Calculated properties

At the vdW-DF-C09 level, a neutral Te vacancy (next to 1 Cu and 2 Pt) in PtCuTe4 [P2/m] (48-atom cell, from the pure elements) (remark: doubtful: it includes the strain energy of another functional's geometry) shows an E_form of 1.85 eV.
According to LDA, a Hf substitutional on Nb (HfNb) (site 1 of 2) in NbIr [Pmma, orthorhombic] (1 of 12 replaced) has a near-Fermi-level density of states (DOS, window half-width ≈ 0.4 eV) of 0.875 states/eV per atom.
At the r²SCAN+D3(BJ)-ATM level, the (11-20) face of Ti4SiC2S [P-6m2, hexagonal] (6.2 Å slab) shows a surface energy per unit area of 2.65 J m⁻².
At the BLYP level, the (100) surface of La2NBi [P4/nmm] (7.2 Å film) shows an EA of 2.14 eV.
According to rev-vdW-DF2, the (10-10) face of ZrIrP [P-62m, hexagonal] (22.1 Å slab) (remark: doubtful: it includes the strain energy of another functional's geometry) has a surface energy per unit area of 2.38 J m⁻².
According to SevenNet-0 (machine-learned potential), ScZr3Cu4 [P4/mmm] has a K_0 of 111 GPa.
At the PBEsol level, MnFe2PtPd2 [P-1, triclinic] shows a near-Fermi-level density of states (DOS, window half-width ≈ 0.4 eV) of 0.799 states/eV per atom, a spin polarisation near the Fermi level of -34.60 % and a largest local magnetic moment (spin contribution) of 3.591 μ_B.
At the r²SCAN+SOC level, the (101) face of MgV2Ir3 [P4/mmm, tetragonal] (8.2 Å slab) shows a vacuum work function of 4.33 eV.